Mo3Al in Fm-3m by PET-OMat-S (machine-learned potential) -> Hill shear modulus 54.72 GPa, VRH Young's modulus 151.2 GPa, c11 249.7 GPa, c12 195.3 GPa, c44 87.14 GPa, ν (Hill average) 0.382
NbW2 in No. 227 by PET-OMAD-S (machine-learned potential) -> cell volume per atom 17.1 A^3/atom